Calculated properties

HSE06 gives Cr$_\text{i}$-Zn$_\text{Si}$ in elemental silicon (Si) (charge +1, spin 3/2, about C3v symmetry, nucleus: Si with 4 Si at 2.34 to 2.40 Å and 1 Cr at 2.57 Å, 2.57 Å from the atom with the most spin, mean of 3 alike) (remark: may be spin-contaminated; the isotropic part lacks core polarization) an A$_{iso}$(²⁹Si) of 5.99 MHz and a b(²⁹Si) (A∥ = a + 2b) of 1.31 MHz.
HSE06-D3(BJ)//r2SCAN+rVV10 predicts that the reaction Al* + 3 F* + 3 iPrOH(g) → Al vacancy + Al(OiPr)3(g) + 3 HF(g) at a top Al atom (originally bonded to 5 F) on α-AlF3(01-12) at its fivefold site (1.92 nm² cell) (remark: r2SCAN+rVV10 missed its lab check on which materials etch) has an overall ΔE per removed atom of 6.62 eV.
HSE06 on r2SCAN geometries gives an O atom (bonded to 1 In, 1 Ga and 1 Zn; 3.51 Å from the defect) at an O vacancy holding two H (charge +2; as one H on metal and a hydroxyl; the missing O was bonded to 2 Ga and 1 Zn; nearest metals Ga at 1.9 Å, Ga at 2.2 Å, Zn at 2.6 Å, Ga at 3.0 Å and Ga at 3.6 Å) in amorphous In-Ga-Zn oxide (In:Ga:Zn = 1:4:1) (remark: such values missed their lab check; a learned potential made the glass) a ¹⁷O QCC (C_Q) of 6.07 MHz.
DLPNO-CCSD(T)/CBS//B3LYP-D4 plus ωB97M-V/SMD solvation gives the Si–Si bond of the Si cluster SiF$_{3}$–SiH$_{3}$ oxidized by aqueous H$_{2}$O$_{2}$ in the presence of F⁻ (multi-step oxidation pathway, 3 extra explicit waters, 1 mol L⁻¹ pre-associated etchant) (remark: this method missed its lab check; no saddle was found, so a constrained structure stands in for it) a G$_{rel}$ of the 1st TS (forming Si–F bond, 25 °C, zero at separated reactants) of 27.4 kJ mol⁻¹.
r2SCAN on HSE06 geometries gives Si$_\text{Al}$-Mg$_\text{Al}$ in alpha-aluminum(III) oxide (space group R$\bar{3}$c) (charge -1, spin 1/2, about C1 symmetry, nucleus: O with 1 Si at 1.73 Å and 3 Al at 1.89 to 2.09 Å, 1.73 Å from the atom with the most spin) (remark: this charge is never the stable one) a local spin population from Voronoi analysis of 0.046 electrons.
rev-vdW-DF2 gives the reaction CH3OH* → CH3* + OH* on Mo(110) precovered with 3.6 PF3 per nm² (1.12 nm² cell) (remark: this method missed its lab check on clean surfaces' barriers; any barrier to entering the layer is left out) a transition-state energy referenced to the vapor-phase reactant of -0.07 eV.
r²SCAN predicts that Mo$_\text{W}$-Cl$_\text{Se}$ in 2H-tungsten(IV) selenide (2H polytype, at the measured lattice, charge +1, atom: Se with 2 W at 2.52 Å, 1 Mo at 2.53 Å and 1 Cl at 3.24 Å, 2.5 Å from the defect) has a ground-state partial charge on selenium from Bader analysis of -0.51 e and a shift in the QTAIM atomic charge of Se from its value in the defect-free crystal of 0.03 e.
r²SCAN gives V_OH defect (one H inside an O vacancy) in a-In-Al-Zn-O with In:Al:Zn = 3:1:2 (q = 0, H–Zn = 1.63 Å, nearest O at 2.92 Å from H) (remark: a learned potential made the glass) a Bader atomic charge of H of -0.47 e.
HISS gives Si$_\text{C}$-Al$_\text{Si}$ in 4H-carborundum (on the quasi-cubic site of C and the quasi-cubic site of Si, net spin 1 μB at charge 0 and 0 μB at charge -1) (remark: the pair isn't bound at some charges; this method missed its lab check) a (0/-1) acceptor level above the valence band of 1.72 eV and a (0/-1) acceptor level below the conduction band of 1.96 eV.
r2SCAN ΔSCF on HSE06 geometries gives an O atom (bonded to 2 Si at 1.59 to 1.61 Å with an angle of 137°; 3.7 Å from the defect's centre; 3.1 Å into the amorphous SiO2 from the interface at the Si face (0001) of 4H-SiC) at a Si dangling bond (backed by three C) with added F (charge 0; at the interface at the Si face (0001) of 4H-SiC) in a stack of N-incorporated SiO$_{2}$ on the polar surfaces of 4H-SiC (remark: atoms' shifts narrowly missed their lab check; one small model of the interface) an E$_{B}$ − ⟨E$_{B}$⟩ for O 1s (average taken inside the amorphous SiO$_{2}$ without the defect) of -0.31 eV.
HISS predicts that a regular Al-O bond in the near-interface region of Al$_{2}$O$_{3}$ on the As-terminated (001) surface of In$_{0.5}$Ga$_{0.5}$As (1.0 Å into the amorphous Al2O3 from interface 1, the upper As-terminated (001) face of In0.5Ga0.5As against Al2O3, total charge 0, reaction: Al-O + HCl → Al-Cl + H-O) (remark: one path at one site in one model; the bonds that change differ from those named; an end point may not be fully relaxed; more than one step, with one saddle converged; the path dips below its start; not checked against measurements) has a forward barrier height of 1.63 eV.
HSE06 on r2SCAN geometries gives an In atom (bonded to 6 O; to 5 O without the defect; 3.18 Å from the defect) at interstitial H (charge -1; as a hydroxyl; nearest metals In at 2.6 Å, In at 2.7 Å, In at 3.2 Å, In at 3.2 Å and In at 3.4 Å) in amorphous In-Zn-O with In:Zn = 1:1 (remark: such values missed their lab check, which had only other elements; a learned potential made the glass; it may ionize in a larger cell; metals trap two of the electrons, and in HSE06 such forms are almost never as stable as charge +1; the sign means little, as η is near 1) a ¹¹⁵In quadrupolar coupling constant C_Q of -315 MHz.
DD-r2SCAN predicts that the C$_\text{Al}$ defect in aluminium nitride (AlN) (spin magnetic moments of 1 and 0 μB in charge states -2 and -3, respectively, metastable in charge state -2) (remark: one charge is never the lowest (negative U); such values missed their lab check) has a free-to-bound emission linewidth at 0 K (hole capture in charge state -3) of 0.62 eV.
r2SCAN+rVV10 gives the etch step CF3I(g) → CF3 (on 1 Ga) + I (on 1 Ga), where the CF3 is held only through its F, with no bond from its C to the surface (CF3I breaking its C-I bond) on GaN(10$\bar{1}$0) (clean surface) (computational cell spanning 0.99 nm² in the surface plane) (remark: not checked against measurements) an E$_{act}$ (adsorbed reactants → TS) of 1.21 eV, a transition-state energy relative to the separated reactants of 0.21 eV and an overall barrier height (largest energy of any state relative to any preceding state) of 1.21 eV.
ωB97M-V//ωB97X-D3(BJ) predicts that gaseous AsH(hmds) (name: (bis(trimethylsilyl)amido)hydridoarsenic) (remark: not checked against measurements) has an adiabatic ionization energy of 6.64 eV.
r²SCAN predicts that an O atom (bonded to 1 In and 3 Zn; 2.70 Å from the defect) at an O vacancy (charge +2; the missing O was bonded to 4 Zn; nearest metals Zn at 2.1 Å, Zn at 2.4 Å, Zn at 2.5 Å, Zn at 3.1 Å and Zn at 3.2 Å) in amorphous In-Zn-O with In:Zn = 1:5 (remark: not checked against measurements; a learned potential made the glass; includes a lasting rearrangement of the glass; without the cell's charged background, about 0.2 eV higher per unit of positive charge; with the core hole its sign may differ) has an initial-state contribution to the O 1s binding energy shift from the average over O atoms in the defect-free film of 0.06 eV and an initial-state O 1s core-level binding energy shift relative to the same atom in the defect-free structure of 0.08 eV.
rev-vdW-DF2 predicts that H penetration into Rh(100) (15.5 hydrogen adatoms per square nanometer (9 per cell), all left on the surface but the most weakly bound, which moves from its best surface site to its best buried site no deeper than 2.15 Å) (remark: not checked against measurements) has an overall electronic energy barrier (w/o ZPVE) of 0.89 eV, a shift in activation energy due to zero-point vibrations of -0.01 eV and a pre-exponential factor at 300 °C of 8.5e+12 s⁻¹.
LAK on r2SCAN+rVV10 geometries predicts that Cl-doped 2H-WS$_{2}$ (P63/mmc) with 1% of S sites substituted (3.7×10²⁰ cm⁻³) (layered bulk, q = 0 dopants in a periodic supercell, cell fixed at the host r2SCAN+rVV10 lattice, dopant site m, spin-orbit coupling not included) (remark: not checked against measurements) has a calculated E$_{C}$ − E$_{V}$ of the undoped host of 1.193 eV.
r2SCAN with semicore states predicts that a Ga atom (bonded to 5 O at 1.87 to 2.04 Å) (the lower in coupling of 2 such) in amorphous Ga-Zn-O with Ga:Zn = 5:1 (defect-free quenched configuration #7) (remark: such values missed their lab check; a learned potential made the glass) has a NQCC C_Q for Ga-71 of -20.0 MHz.
RPBE + harmonic transition-state theory on rescaled rev-vdW-DF2 geometries and vibrations predicts that inward diffusion of H at the Al/Ru-terminated RuAl(110) surface (the most weakly bound atom of an adsorbed layer of 10.5 H atoms/nm² (8 per cell), with the others left on the surface, from its most stable site up to 2.15 Å deep to that 2.15 to 4.3 Å deep, no tunneling) (remark: not checked against measurements) has a common logarithm of the first-order rate constant (s⁻¹) at 200 °C of 11.9, a common logarithm of the first-order rate constant (s⁻¹) at 300 °C of 12.2 and a common logarithm of the first-order rate constant (s⁻¹) at 400 °C of 12.3.
ωB97M-V/SMD//B3LYP-D4 predicts that aqueous-phase Si–N bond breaking by H$_{3}$PO$_{4}$ in silicon nitride modeled by the Si(OH)$_{3}$-NH$_{2}$ cluster (associative attack at 1 molar etchant, with 6 more water molecules included explicitly) (remark: this method missed its lab check) has a Gibbs free energy of the reactant complex relative to the separated reactants at 25 °C of -3.9 kJ mol⁻¹, a free energy ΔG of the reaction intermediate referenced to infinitely separated reactants (adduct, 25 °C) of -22.5 kJ mol⁻¹, a Gibbs free energy of TS2 (Si–N bond cleavage) relative to the separated reactants at 25 °C of 4.3 kJ mol⁻¹ and a Gibbs free energy of the product complex relative to the separated reactants at 25 °C of -64.7 kJ mol⁻¹.
RPBE//r2SCAN+rVV10 predicts that the removal of one surface atom as H2O(g) on fluorinated bixbyite Y2O3(111), with 3.1 bridging F per nm², after adsorbing 2.1 HF per nm² (1.94 nm² cell) (remark: not checked against measurements; an upper bound) has an E$_{removal}$ (easiest site found, any ligands from the surface) of 0.88 eV.
r²SCAN gives an O atom (bonded to 4 In; 2.77 Å from the defect) (the higher in coupling of 2 such) at an O vacancy holding two H (charge +2; as one H on metal and a hydroxyl; the missing O was bonded to 3 In and 1 Ga; nearest metals In at 2.1 Å, Ga at 2.2 Å, In at 2.2 Å, In at 2.5 Å and In at 3.4 Å) in amorphous In-Ga-O with In:Ga = 3:1 (remark: such values missed their lab check; a learned potential made the glass) a ¹⁷O QCC (C_Q) of 2.49 MHz and an EFG tensor asymmetry of 0.56.
r²SCAN gives an O atom (bonded to 1 In and 2 Ga; 2.77 Å from the defect) at interstitial H (charge +1; as a hydroxyl; nearest metals Ga at 2.5 Å, In at 2.6 Å, Ga at 2.6 Å, Ga at 2.7 Å and In at 2.8 Å) in amorphous In-Ga-O with In:Ga = 1:5 (remark: not checked against measurements; a learned potential made the glass; without the cell's charged background, about 0.2 eV higher per unit of positive charge; with the core hole its sign may differ) an initial-state contribution to the O 1s binding energy shift from the average over O atoms in the defect-free film of 0.34 eV and an initial-state O 1s core-level binding energy shift relative to the same atom in the defect-free structure of 0.14 eV.
r2SCAN+rVV10//rev-vdW-DF2 predicts that the reaction Ir(CH2CHCH2)3* + O* → Ir(CH2CHCH2)2* + CH2CH(CH2)O* on Ir(211) precovered with 7.7 O per nm² (1.82 nm² cell) (remark: the same calculation in rev-vdW-DF2 missed its lab check on clean surfaces' barriers; the barrier may be too low, as DFT didn't follow the whole path; DFT didn't follow the whole path) has an energy barrier measured from the isolated adsorbed reactants of 2.52 eV.
LDA predicts that wurtzite GaN with 8.33% Zn and 8.33% Sn on the cation sublattice (0 GPa, one Ga$_{40}$Zn$_{4}$Sn$_{4}$N$_{48}$ quasirandom supercell, spatially uniform +P to −P switching through P6_3/mmc) (remark: the same calculation in r2SCAN+rVV10 missed its lab check; real films switch at far lower fields) has an intrinsic coercive field for forward switching, from the steepest slope of the energy path of 35.1 MV/cm and an ideal coercive field from the steepest point of the switching energy profile, backward of 34.6 MV/cm.
binary-encounter-Bethe (BEB) theory on G0W0 levels//ωB97X-D3(BJ) predicts that gaseous InCl2(NH2) (name: amidodichloroindium) (remark: this method missed its lab check) has a peak electron-impact TICS of 13.5 Å².
binary-encounter-Bethe (BEB) theory on Hartree-Fock orbitals with an ωB97M-V threshold gives gaseous GeH(NH2)3 (name: triaminogermane) (remark: this method missed its lab check) a peak electron-impact TICS of 11.1 Å².
harmonic transition-state theory on RPBE//rev-vdW-DF2 predicts that the Ta(CH$_{3}$)$_{3}$Cl–Cl bond-breaking step Ta(CH$_{3}$)$_{3}$Cl$_{2}$* → Ta(CH$_{3}$)$_{3}$Cl* + Cl* on Si-terminated TaSi$_{2}$(10$\bar{1}$2) with 6.5 CH$_{3}$ nm⁻² preadsorbed (1.53 nm² of surface per periodic cell) (remark: the surface itself rearranges; the saddle has no imaginary mode on a rigid slab; the layer rearranges into a higher form than its reference, and a lower one may exist; may be too fast, as any rise to the separated fragments isn't counted; the reactant is unbound in this method, so this means little) has a 200 °C forward rate constant, log10(k/s⁻¹) of -36.3, a 300 °C forward rate constant, log10(k/s⁻¹) of -28.6 and a 400 °C forward rate constant, log10(k/s⁻¹) of -23.2.
r²SCAN predicts that migration of the helium interstitial in dititanium nitride (Ti$_{2}$N) (space group P4$_{2}$/mnm) (highest-energy TS for 3D migration, He coordination: 4 Ti + 3 N) (remark: rough, from a coarse k-mesh) has a relaxation volume ΔV$_{rel}$ of 4.7 Å³.
HSE06 predicts that N on O's site next to a vacancy of Mg in MgO (space group Fm-3m) (charge 0, spin 1/2, about Cs symmetry, nucleus: Mg with 5 O at 2.00 to 2.15 Å, 2.55 Å from the atom with the most spin) (remark: this charge is never the stable one; the isotropic part lacks core polarization) has a smallest-magnitude principal value of the ²⁵Mg hyperfine tensor of -0.49 MHz, a ²⁵Mg A-tensor eigenvalue ranked second by absolute value of 0.57 MHz and a ²⁵Mg HFC principal component A$_{ii}$ (largest in magnitude) of 0.59 MHz.
r2SCAN on HSE06 geometries predicts that V$_\text{O}$-La$_\text{Hf}$ in ordered Hf$_{0.5}$Zr$_{0.5}$O$_{2}$ (space group Pc) (polar orthorhombic phase, Hf and Zr in alternate (001) planes, charge -2, spin 1/2, on the O site with 2 Hf and 1 Zr at a mean 2.11 Å, about C1 symmetry, nucleus: Zr with 7 O at 2.04 to 2.33 Å, 6.19 Å from the atom with the most spin) (remark: not checked against measurements) has a quadrupole interaction constant eQV_zz/h for zirconium-91 of 36.0 MHz.